1. Ni3 Rh1 Si4 [P2$_1$/m, #11]: DFT-r2SCAN transport spin polarization (negative if minority spins dominate) 0.00 %, smallest principal plasma frequency 2.47 eV, largest plasma energy ħω_p along any direction 4.64 eV, ρλ figure of merit 17.6 10⁻¹⁶ Ω m², ρλ along the best axis 12.9 10⁻¹⁶ Ω m², highest ρλ among the transport axes 43.5 10⁻¹⁶ Ω m²
2. Ba3 Sn2 [I4/mmm, #139]: r2SCAN+rVV10 transport spin polarization (negative if minority spins dominate) 3 %, v$_F$ (rms) 6.26 10⁵ m/s, smallest principal plasma frequency 1.08 eV, ρλ figure of merit 26.1 10⁻¹⁶ Ω m², ρλ along the best axis 18.2 10⁻¹⁶ Ω m², highest ρλ among the transport axes 189.2 10⁻¹⁶ Ω m²
3. Sb3Se2 [R-3m]: r2SCAN+rVV10 transport spin polarization (negative if minority spins dominate) 0.00 %, v$_F$ (rms) 5.53 10⁵ m/s, smallest principal plasma frequency 4.12 eV, ρλ figure of merit 17.1 10⁻¹⁶ Ω m², ρλ along the best axis 16.7 10⁻¹⁶ Ω m², highest ρλ among the transport axes 17.4 10⁻¹⁶ Ω m²
4. C1 Si1 V2 [P6$_3$/mmc, #194]: DFT-r2SCAN transport spin polarization (negative if minority spins dominate) 0.00 %, smallest principal plasma frequency 3.34 eV, largest plasma energy ħω_p along any direction 3.56 eV, ρλ figure of merit 15.8 10⁻¹⁶ Ω m², ρλ along the best axis 15.2 10⁻¹⁶ Ω m², highest ρλ among the transport axes 16.9 10⁻¹⁶ Ω m²
5. Au1 Pt2 Zn1 [P4/mmm, #123]: DFT-r2SCAN transport spin polarization (negative if minority spins dominate) 0.00 %, smallest principal plasma frequency 7.21 eV, largest plasma energy ħω_p along any direction 7.52 eV, ρλ figure of merit 8.9 10⁻¹⁶ Ω m², ρλ along the best axis 8.3 10⁻¹⁶ Ω m², highest ρλ among the transport axes 10.5 10⁻¹⁶ Ω m²
6. La1 Mg1 Si2 [I4$_1$/amd, #141]: r2SCAN+rVV10 transport spin polarization (negative if minority spins dominate) 0.00 %, v$_F$ (rms) 6.13 10⁵ m/s, smallest principal plasma frequency 2.08 eV, ρλ figure of merit 34.1 10⁻¹⁶ Ω m², ρλ along the best axis 28.1 10⁻¹⁶ Ω m², highest ρλ among the transport axes 59.3 10⁻¹⁶ Ω m²
7. Bi1 In4 Te3 [I4/mmm, #139]: r2SCAN+rVV10 transport spin polarization (negative if minority spins dominate) 0.00 %, v$_F$ (rms) 11.47 10⁵ m/s, smallest principal plasma frequency 5.79 eV, ρλ figure of merit 15.5 10⁻¹⁶ Ω m², ρλ along the best axis 14.6 10⁻¹⁶ Ω m², highest ρλ among the transport axes 17.5 10⁻¹⁶ Ω m²
8. Cu1 Ru1 Y1 [Imma, #74]: DFT-r2SCAN transport spin polarization (negative if minority spins dominate) 0.00 %, smallest principal plasma frequency 3.45 eV, largest plasma energy ħω_p along any direction 5.43 eV, ρλ figure of merit 13.2 10⁻¹⁶ Ω m², ρλ along the best axis 8.0 10⁻¹⁶ Ω m², highest ρλ among the transport axes 19.9 10⁻¹⁶ Ω m²
9. Cu1 Hg2 Te3 [Imm2, #44]: r2SCAN+rVV10 transport spin polarization (negative if minority spins dominate) 0.00 %, v$_F$ (rms) 5.24 10⁵ m/s, smallest principal plasma frequency 3.09 eV, ρλ figure of merit 26.3 10⁻¹⁶ Ω m², ρλ along the best axis 24.7 10⁻¹⁶ Ω m², highest ρλ among the transport axes 29.3 10⁻¹⁶ Ω m²
10. Ge2 Ni1 Y1 [Cmcm, #63]: DFT-r2SCAN transport spin polarization (negative if minority spins dominate) 0.00 %, smallest principal plasma frequency 3.52 eV, largest plasma energy ħω_p along any direction 4.99 eV, ρλ figure of merit 15.5 10⁻¹⁶ Ω m², ρλ along the best axis 13.0 10⁻¹⁶ Ω m², highest ρλ among the transport axes 23.4 10⁻¹⁶ Ω m²
11. Ba1 Ir1 Si1 [P4/nmm, #129]: DFT-r2SCAN transport spin polarization (negative if minority spins dominate) 0.00 %, smallest principal plasma frequency 2.90 eV, largest plasma energy ħω_p along any direction 3.18 eV, ρλ figure of merit 21.5 10⁻¹⁶ Ω m², ρλ along the best axis 17.7 10⁻¹⁶ Ω m², highest ρλ among the transport axes 24.1 10⁻¹⁶ Ω m²
12. Ti2Ta3B6 [Cmmm]: DFT-r2SCAN transport spin polarization (negative if minority spins dominate) 0.00 %, smallest principal plasma frequency 3.12 eV, largest plasma energy ħω_p along any direction 4.56 eV, ρλ figure of merit 20.4 10⁻¹⁶ Ω m², ρλ along the best axis 14.3 10⁻¹⁶ Ω m², highest ρλ among the transport axes 29.0 10⁻¹⁶ Ω m²
13. Pd4Si [Cmmm]: DFT-r2SCAN transport spin polarization (negative if minority spins dominate) 0.00 %, smallest principal plasma frequency 4.62 eV, largest plasma energy ħω_p along any direction 6.08 eV, ρλ figure of merit 12.1 10⁻¹⁶ Ω m², ρλ along the best axis 10.0 10⁻¹⁶ Ω m², highest ρλ among the transport axes 16.7 10⁻¹⁶ Ω m²
14. C2 Ga1 Hf3 [P6$_3$/mmc, #194]: DFT-r2SCAN transport spin polarization (negative if minority spins dominate) 0.00 %, smallest principal plasma frequency 1.89 eV, largest plasma energy ħω_p along any direction 4.59 eV, ρλ figure of merit 21.8 10⁻¹⁶ Ω m², ρλ along the best axis 15.9 10⁻¹⁶ Ω m², highest ρλ among the transport axes 83.4 10⁻¹⁶ Ω m²
15. Nb1 O6 Ti2 [P4$_2$/mnm, #136]: DFT-r2SCAN transport spin polarization (negative if minority spins dominate) 99 %, smallest principal plasma frequency 2.52 eV, largest plasma energy ħω_p along any direction 2.81 eV, ρλ figure of merit 22.5 10⁻¹⁶ Ω m², ρλ along the best axis 18.4 10⁻¹⁶ Ω m², highest ρλ among the transport axes 25.3 10⁻¹⁶ Ω m²
16. Pd2SbTe [P-6m2]: DFT-r2SCAN transport spin polarization (negative if minority spins dominate) 0.00 %, smallest principal plasma frequency 5.34 eV, largest plasma energy ħω_p along any direction 5.63 eV, ρλ figure of merit 12.3 10⁻¹⁶ Ω m², ρλ along the best axis 12.0 10⁻¹⁶ Ω m², highest ρλ among the transport axes 12.8 10⁻¹⁶ Ω m²
17. Ag1 Zn3 [P$\bar{6}$m2, #187]: DFT-r2SCAN transport spin polarization (negative if minority spins dominate) 0.00 %, smallest principal plasma frequency 8.16 eV, largest plasma energy ħω_p along any direction 8.32 eV, ρλ figure of merit 10.0 10⁻¹⁶ Ω m², ρλ along the best axis 9.6 10⁻¹⁶ Ω m², highest ρλ among the transport axes 11.0 10⁻¹⁶ Ω m²
18. Ge1 S6 Sb3 [R3, #146]: r2SCAN+rVV10 transport spin polarization (negative if minority spins dominate) 0.00 %, v$_F$ (rms) 3.67 10⁵ m/s, smallest principal plasma frequency 1.86 eV, ρλ figure of merit 50.9 10⁻¹⁶ Ω m², ρλ along the best axis 47.5 10⁻¹⁶ Ω m², highest ρλ among the transport axes 52.8 10⁻¹⁶ Ω m²
19. C14 Nb$_2$Co$_3$Si: DFT-r2SCAN transport spin polarization (negative if minority spins dominate) 0.00 %, smallest principal plasma frequency 2.28 eV, largest plasma energy ħω_p along any direction 2.65 eV, ρλ figure of merit 15.8 10⁻¹⁶ Ω m², ρλ along the best axis 13.0 10⁻¹⁶ Ω m², highest ρλ among the transport axes 17.8 10⁻¹⁶ Ω m²
20. Ac1 Pt3 [P6$_3$/mmc, #194]: DFT-r2SCAN transport spin polarization (negative if minority spins dominate) 0.00 %, smallest principal plasma frequency 2.87 eV, largest plasma energy ħω_p along any direction 2.87 eV, ρλ figure of merit 21.2 10⁻¹⁶ Ω m², ρλ along the best axis 21.2 10⁻¹⁶ Ω m², highest ρλ among the transport axes 21.4 10⁻¹⁶ Ω m²
21. Rh2 Si1 Y1 [P6$_3$/mmc, #194]: DFT-r2SCAN transport spin polarization (negative if minority spins dominate) 0.00 %, smallest principal plasma frequency 1.74 eV, largest plasma energy ħω_p along any direction 4.80 eV, ρλ figure of merit 25.9 10⁻¹⁶ Ω m², ρλ along the best axis 12.2 10⁻¹⁶ Ω m², highest ρλ among the transport axes 59.4 10⁻¹⁶ Ω m²
22. Ga1 Sn1 Ti4 [P$\bar{6}$m2, #187]: DFT-r2SCAN transport spin polarization (negative if minority spins dominate) -44 %, smallest principal plasma frequency 1.84 eV, largest plasma energy ħω_p along any direction 2.80 eV, ρλ figure of merit 24.7 10⁻¹⁶ Ω m², ρλ along the best axis 16.0 10⁻¹⁶ Ω m², highest ρλ among the transport axes 34.0 10⁻¹⁶ Ω m²
23. Ac1 Bi1 Li1 [P4/nmm, #129]: r2SCAN+rVV10 transport spin polarization (negative if minority spins dominate) 0.00 %, v$_F$ (rms) 1.71 10⁵ m/s, smallest principal plasma frequency 0.51 eV, ρλ figure of merit 206.1 10⁻¹⁶ Ω m², ρλ along the best axis 172.3 10⁻¹⁶ Ω m², highest ρλ among the transport axes 339.5 10⁻¹⁶ Ω m²
24. Hf3Sn [P63/mmc]: DFT-r2SCAN transport spin polarization (negative if minority spins dominate) 0.00 %, smallest principal plasma frequency 2.86 eV, largest plasma energy ħω_p along any direction 3.75 eV, ρλ figure of merit 17.8 10⁻¹⁶ Ω m², ρλ along the best axis 12.7 10⁻¹⁶ Ω m², highest ρλ among the transport axes 22.1 10⁻¹⁶ Ω m²